compound  symmetry  method  root-mean-square displacement of Ba along one axis at 0 K [angstrom]  root-mean-square displacement of Co along one axis at 0 K [angstrom]  root-mean-square displacement of Ru along one axis at 0 K [angstrom]  root-mean-square displacement of O along one axis at 0 K [angstrom]
trigonal Ba3CoRu2O9  P-3m1, No. 164  r2SCAN+U  0.034  0.040  0.029  0.057